Ti₄C (I4₁/amd, tetragonal) / AM05 / calculated bandgap: 0.00 eV
CuAuBa₂ (Amm2, orthorhombic) / DFT-PBEsol / volume: 31.4 Å^3/atom
Fe₂RuIrSr₂Si₄ (C222, orthorhombic) / HSEsol (remark: doubtful) / volume: 17.1 Å^3/atom
CsLi2F3 (Immm), on the lattice of RbLi2F3 / DFT (r2SCAN) / calculated smallest direct gap: 8.372 eV
HgInPSe (R3m) / PET-OMAD-S (machine-learned potential) / volume: 26.9 Å^3/atom
SnCaSr₂TeSe₃ (Pm, monoclinic) / mTASK / average electron effective mass: 0.38 m₀
Sn₂Zn₂LaBa (P3̄m1, trigonal) / hybrid DFT (HSE06) / volume: 29.1 Å^3/atom
PbHf₁₀Si (C2/m, monoclinic) / BLYP / density of states N(E) averaged over approximately EF ± 0.4 eV: 0.984 states/eV per atom
TaZr₂N₃ (Immm, orthorhombic) / DFT-PBEsol / density of states N(E) averaged over approximately EF ± 0.2 eV: 0.346 states/eV per atom / VRH shear modulus G: 158.8 GPa / E_Hill: 404.4 GPa / intraband plasma frequency ωp (isotropic average): 8.923 eV / direction-averaged ρλ: 6.007 10⁻¹⁶ Ω m² / Poisson's ratio νH in the Hill approximation: 0.273
L12 TiIr3 (Pm-3m) / DFT (r2SCAN) / density of states N(E) averaged over approximately EF ± 0.2 eV: 0.657 states/eV per atom / Fermi velocity averaged over the Fermi surface: 4.880 10⁵ m/s
BiCsF₄ (P4/mmm, tetragonal) / DFT (r2SCAN) / heat of formation: -2.74 eV/atom
CdMg₃O₄ (P4/mmm, tetragonal) / DFT-PBEsol / heat of formation: -2.29 eV/atom